DFT results

| Compound | Space group | Theory | Result | experiment |
|---|---|---|---|---|
| Sc2Mo3O12 | Pbcn | r²SCAN | ρ$_{calc}$ 3.06 g/cm3; formation energy ΔE$_{cp}$ relative to the most competing phases -67 meV atom⁻¹; E$_{coh}$ 6.14 eV/atom | - |
| gadolinium oxyorthosilicate | C2/c | r²SCAN | ρ$_{calc}$ 6.32 g/cm3; formation energy ΔE$_{cp}$ relative to the most competing phases -40 meV atom⁻¹; E$_{coh}$ 6.94 eV/atom | Gd2SiO5 (P21/c): density = 6.71 g/cm³ (298 K, Ce-activated) |
| CdAlAsSe | R3m | r2SCAN+rVV10 | ρ$_{calc}$ 4.85 g/cm3; formation energy ΔE$_{cp}$ relative to the most competing phases 11 meV atom⁻¹; E$_{coh}$ 3.37 eV/atom | - |
| SrZnO2 | Pnma | r2SCAN+rVV10 | ρ$_{calc}$ 5.66 g/cm3; formation energy ΔE$_{cp}$ relative to the most competing phases -14 meV atom⁻¹; E$_{coh}$ 4.71 eV/atom | - |
| AlO$_{9}$V$_{3}$ | C2/c | r²SCAN | ρ$_{calc}$ 2.84 g/cm3; formation energy ΔE$_{cp}$ relative to the most competing phases 7 meV atom⁻¹; E$_{coh}$ 5.97 eV/atom | - |
| stannous oxide | Cmce | r2SCAN+rVV10 | ρ$_{calc}$ 6.33 g/cm3; formation energy ΔE$_{cp}$ relative to the most competing phases 191 meV atom⁻¹; E$_{coh}$ 4.43 eV/atom | SnO (tetragonal, P4/nmm): density = 6.45 g/cm³ (298 K), cohesive energy = 4.3188 eV per atom (0 K) |
| GaGeTe | R-3m | r2SCAN+D4 | ρ$_{calc}$ 5.37 g/cm3; formation energy ΔE$_{cp}$ relative to the most competing phases -3 meV atom⁻¹ | density = 5.46 g/cm³ (rhombohedral, calculated from lattice parameters, X-ray) |
| Co$_{4}$FeGa$_{2}$V | P4/mmm | r²SCAN | ρ$_{calc}$ 8.56 g/cm3; formation energy ΔE$_{cp}$ relative to the most competing phases 5 meV atom⁻¹; E$_{coh}$ 4.52 eV/atom; total DOS at the Fermi energy 0.38 per eV per atom | - |
| hafnium monosilicide | Cmcm | r²SCAN | ρ$_{calc}$ 10.17 g/cm3; formation energy ΔE$_{cp}$ relative to the most competing phases -81 meV atom⁻¹; E$_{coh}$ 6.37 eV/atom; total DOS at the Fermi energy 0.22 per eV per atom | HfSi (FeB type, Pnma): density = 10.27 g/cm³ |
| Al$_{2}$CS | I$\bar{4}$2d | r2SCAN+rVV10 | ρ$_{calc}$ 2.69 g/cm3; formation energy ΔE$_{cp}$ relative to the most competing phases -22 meV atom⁻¹; E$_{coh}$ 5.30 eV/atom | - |
| As$_{5}$Ca$_{2}$Cu$_{6}$ | I4/mmm | r²SCAN | ρ$_{calc}$ 6.27 g/cm3; formation energy ΔE$_{cp}$ relative to the most competing phases 21 meV atom⁻¹; E$_{coh}$ 3.66 eV/atom; total DOS at the Fermi energy 0.22 per eV per atom | - |
| 1T-germanium diiodide | - | rev-vdW-DF2 | ρ$_{calc}$ 5.06 g/cm3; formation energy ΔE$_{cp}$ relative to the most competing phases -135 meV atom⁻¹ | - |
| CuSb$_{3}$Zr$_{2}$ | P$\bar{4}$m2 | r²SCAN | ρ$_{calc}$ 6.87 g/cm3; E$_{coh}$ 4.21 eV/atom; total DOS at the Fermi energy 0.217 per eV per atom | - |
| Al$_{2}$Cu$_{2}$S$_{3}$Se | C2 | r²SCAN | ρ$_{calc}$ 3.88 g/cm3; formation energy ΔE$_{cp}$ relative to the most competing phases 5 meV atom⁻¹; E$_{coh}$ 4.21 eV/atom | - |
| Mg2In2S5 | P-3m1 | rev-vdW-DF2 | ρ$_{calc}$ 3.60 g/cm3; formation energy ΔE$_{cp}$ relative to the most competing phases 27 meV atom⁻¹ | - |
| Al$_{3}$ZnZr$_{2}$ | P6$_{3}$/mmc | r2SCAN+rVV10 | ρ$_{calc}$ 5.29 g/cm3; formation energy ΔE$_{cp}$ relative to the most competing phases 17 meV atom⁻¹; E$_{coh}$ 4.71 eV/atom; total DOS at the Fermi energy 0.50 per eV per atom | - |
| BiTi$_{5}$ | Cmmm | r2SCAN+rVV10 | ρ$_{calc}$ 6.75 g/cm3; formation energy ΔE$_{cp}$ relative to the most competing phases 20 meV atom⁻¹; E$_{coh}$ 4.62 eV/atom; total DOS at the Fermi energy 0.84 per eV per atom | - |
| Ag$_{5}$Ba$_{12}$K | Immm | r²SCAN | ρ$_{calc}$ 4.17 g/cm3; E$_{coh}$ 2.32 eV/atom; total DOS at the Fermi energy 0.84 per eV per atom | - |
| SSb$_{3}$Y$_{4}$ | R$\bar{3}$m | r2SCAN+rVV10 | ρ$_{calc}$ 5.73 g/cm3; formation energy ΔE$_{cp}$ relative to the most competing phases 33 meV atom⁻¹; E$_{coh}$ 5.20 eV/atom; total DOS at the Fermi energy 0.22 per eV per atom | - |
| MgCu2 | Fd-3m | r²SCAN | ρ$_{calc}$ 5.97 g/cm3; formation energy ΔE$_{cp}$ relative to the most competing phases -56 meV atom⁻¹; E$_{coh}$ 3.29 eV/atom; total DOS at the Fermi energy 0.39 per eV per atom | density = 5.76 g/cm³ (single crystal, 298 K) |
| CaSeO3 | Pnma | r²SCAN | ρ$_{calc}$ 3.85 g/cm3; formation energy ΔE$_{cp}$ relative to the most competing phases 22 meV atom⁻¹; E$_{coh}$ 4.64 eV/atom | - |
| BLi$_{2}$Pd$_{3}$ | P4$_{3}$32 | r²SCAN | ρ$_{calc}$ 7.35 g/cm3; formation energy ΔE$_{cp}$ relative to the most competing phases -62 meV atom⁻¹; E$_{coh}$ 4.05 eV/atom; total DOS at the Fermi energy 0.35 per eV per atom | - |
| Hg4In5Te | R-3m | r2SCAN+rVV10 | ρ$_{calc}$ 9.30 g/cm3; formation energy ΔE$_{cp}$ relative to the most competing phases 22 meV atom⁻¹; E$_{coh}$ 1.96 eV/atom; total DOS at the Fermi energy 0.37 per eV per atom | - |
| AlPt$_{2}$Y | Fm$\bar{3}$m | r²SCAN | ρ$_{calc}$ 11.74 g/cm3; E$_{coh}$ 5.80 eV/atom; total DOS at the Fermi energy 0.435 per eV per atom | - |